DFT results

At the LDA level, 8H-zinc(II) sulfide (at 4 gigapascals) shows a theoretical E_g (direct) of 2.636 eV. In the lab, ZnS (8H, P63mc) at ambient pressure shows a band gap of 3.83 eV. At the PET-MAD-S 1.6 (machine-learned potential) level, Mg2Cd4HgSe7 (No. 160) shows a lowest optical-branch frequency at the BZ center (negative for an imaginary mode) of 17.80 cm^-1. At the PBEsol level, Ge2Au2Te5 (No. 164) (ordering with P-3m1 symmetry, 0% of pairs unlike) shows a mean atomic volume of 24.9 Å³ per atom. At the r2SCAN level, yttrium hexaboride (No. 221) (using the LaB6 cell parameters) shows a theoretical E_gap of 0.00 eV.